Task: estimate the DFT-r2SCAN result for V4TeS8Br4 [Pmmn] (bands: r2scan).
Answer: width W of the frontier d bands 1.76 eV, strongest hopping in the frontier d bands 0.572 eV, dimensions in which the strong hoppings join the ions 0.00 and spread of the frontier d orbitals' levels 0.18 eV

Task: estimate the r2SCAN+rVV10 result for tetragonal Eu$_{2}$IBrF$_{2}$ [P4mm].
Answer: formation energy -3.19 eV/atom

Task: estimate the DFT-r2SCAN result for MgRh2Tl [Cmmm].
Answer: density 11.15 g/cm³, energy above competing phases 22 meV/atom, cohesive energy 3.94 eV/atom and states at Fermi level 0.35 per eV per atom

Task: estimate the DFT-HSE06 result for monoclinic S$_{3}$O$_{4}$Cl$_{6}$ [C2].
Answer: calculated least direct gap 4.13 eV